DFT results

- Y6CoI10 (P-1): r2SCAN+rVV10 occupation n_4d per Y atom 2.0, occupied Y 4d band centre relative to the VBM -2.70 eV, occupation n_3d per Co atom 7.8, occupied Co 3d band centre relative to the VBM -1.77 eV, occupation n_5p per I atom 5.3, occupied I 5p band centre relative to the VBM -3.99 eV